Q: What does r2SCAN+rVV10 give for NiRhCu3 (Imm2, #44) (remark: doubtful: it includes the strain energy of another functional's geometry)?
A: The enthalpy of formation is 0.05 eV per atom.